rutile RuO2, (001) face, thickness t = 4.7 Å
functional: DFT (PBE)
density of states within about 0.2 eV of the Fermi level: 0.722 states/eV per atom